First-principles data

CH3N(C)CH2CH2N(C)CH2 adsorbed on Al/Co-terminated CoAl(110) was studied in rev-vdW-DF2, where its Bader net charge Q_ads equals -1.59 e, its ΔΦ_ads at an area of 0.91 nm² per adsorbate equals -1.58 eV and its maximum harmonic vibrational wavenumber of the adsorbate equals 3040 cm^-1.

Within rev-vdW-DF2, atomic Ir adsorbed on Ir(211) precovered with 5.5 F per nm² (1.09 nm² cell) (remark: an adsorbed state may be short-lived) is found to have a Bader net charge Q_ads of 0.41 e, an adsorption-induced work function change of -0.27 eV and a maximum harmonic vibrational wavenumber of the adsorbate of 165 cm^-1.

C2H4 at the mono-H-terminated Si(111) surface, one H per topmost Si (molecular adsorbate, areal density 0.87 nm⁻²) was studied in r²SCAN+rVV10 (remark: at best metastable, as a reacted form is lower in r2SCAN+rVV10), where its sum of the net atomic Bader charges over the adsorbate equals 0.00 e and its adsorption-induced change in vacuum level, ΔE_vac equals -0.02 eV.

Within rev-vdW-DF2, Ru(dmpd) adsorbed on Ru(10-11) (dmpd: 2,4-dimethylpentadienyl) is found to have a Bader net charge Q_ads of -0.39 e, a ΔΦ_ads at an area of 0.93 nm² per adsorbate of -1.13 eV and a maximum harmonic vibrational wavenumber of the adsorbate of 3038 cm^-1.

the Mo(CO) adsorbate on Mo(110) was studied in rev-vdW-DF2, where its Bader net charge Q_ads equals -0.94 e, its ΔΦ_ads at an area of 1.12 nm² per adsorbate equals -0.25 eV and its maximum harmonic vibrational wavenumber of the adsorbate equals 1171 cm^-1.

Within r²SCAN+rVV10, HCl adsorbed on bare W(110) (coverage 0.88 per nm², intact) (remark: at best metastable, as a reacted form is lower in r2SCAN+rVV10) is found to have a sum of the net atomic Bader charges over the adsorbate of 0.00 e and a work function change upon adsorption of -0.49 eV.

WCl6/Co(0001), clean surface (molecular adsorbate, areal density 1.19 nm⁻²) was studied in r²SCAN+rVV10 (remark: partly dissociated, with a bond stretched by over 18%; at best metastable, as a reacted form is lower in r2SCAN+rVV10), where its sum of the net atomic Bader charges over the adsorbate equals -1.26 e, its work function change upon adsorption equals 0.31 eV and its unsigned net spin moment of the adsorbate by Hirshfeld population analysis equals 1.70 μ_B.

C2H2/NiSi(010), clean surface, Pnma setting (b shortest) (molecular adsorbate, areal density 0.89 nm⁻²) was studied in r²SCAN+rVV10 (remark: the thin slab distorts; the surface is metastable, as it has a lower form; some Bader basins are ill defined), where its sum of the net atomic Bader charges over the adsorbate equals -1.42 e.

Hf(OtBu)4 adsorbed on TiN(111), with a full layer of O in the places of the next N (molecular adsorbate, areal density 0.68 nm⁻²) was studied in r²SCAN+rVV10 (remark: an idealized termination; a bond of the surface opens), where its sum of the net atomic Bader charges over the adsorbate equals 0.18 e and its work function change upon adsorption equals -2.32 eV.

the Al(CH3)2 adsorbate on the Al/Sc-terminated Al3Sc(111) facet was studied in rev-vdW-DF2, where its Bader net charge Q_ads equals -0.02 e, its ΔΦ_ads at an area of 1.16 nm² per adsorbate equals -0.13 eV and its maximum harmonic vibrational wavenumber of the adsorbate equals 3017 cm^-1.

Within r²SCAN+rVV10, Hacac (enol) on bare Cu2O(111) (molecular adsorbate, areal density 0.81 nm⁻²) is found to have a sum of the net atomic Bader charges over the adsorbate of 0.03 e and an adsorption-induced change in vacuum level, ΔE_vac of -1.23 eV.

adsorbed SiHCH3 on Si-terminated C54-TiSi2(111) was studied in rev-vdW-DF2, where its Bader net charge Q_ads equals -0.03 e, its ΔΦ_ads at an area of 1.36 nm² per adsorbate equals -0.29 eV and its maximum harmonic vibrational wavenumber of the adsorbate equals 3035 cm^-1.

Within r²SCAN+rVV10, HNO3 adsorbed on bare Cu(111) (coverage 1.14 per nm², intact) (remark: at best metastable, as a reacted form is lower in r2SCAN+rVV10) is found to have a sum of the net atomic Bader charges over the adsorbate of -1.17 e and a work function change upon adsorption of -0.03 eV.

Within rev-vdW-DF2, Ir(CH2CHCH2)2(CH2CCH2)/IrSi(011), Si-terminated, axes b < a < c is found to have a Bader net charge Q_ads of -2.34 e, a ΔΦ_ads at an area of 1.57 nm² per adsorbate of -0.67 eV and a maximum harmonic vibrational wavenumber of the adsorbate of 3092 cm^-1.

HfCp(NMe2)3 adsorbed on bare monoclinic HfO2(-111) (coverage 0.76 per nm², intact) was studied in r²SCAN+rVV10, where its sum of the net atomic Bader charges over the adsorbate equals 0.08 e and its adsorption-induced change in vacuum level, ΔE_vac equals -0.66 eV.

Co(cyclo[CCHCHCHCH]) adsorbed on Co/Si-terminated CoSi(100) was studied in rev-vdW-DF2, where its Bader net charge Q_ads equals -0.44 e, its ΔΦ_ads at an area of 1.17 nm² per adsorbate equals -0.28 eV and its maximum harmonic vibrational wavenumber of the adsorbate equals 3140 cm^-1.